Computed values

With HSE06, we obtain for RbKCaPbO$_4$ (P2/m, No. 10) (remark: doubtful: it includes the strain energy of another functional's geometry) a K$_2$CaPbO$_4$–Rb$_2$CaPbO$_4$ mixing energy (P2/m endmembers as reference) of 16.14 meV per atom.